First-principles data

crystal & space group & system & method & areal ballistic conductance for transport normal to the (001) plane [×10¹⁵ S/m²] & areal ballistic conductance for transport normal to the (110) plane [×10¹⁵ S/m²] & areal ballistic conductance for transport normal to the (111) plane [×10¹⁵ S/m²] \\
\hline
TiCr$_2$ & Fd-3m, no. 227 & r2SCAN structure & HSE & 0.538 & 0.555 & 0.558 \\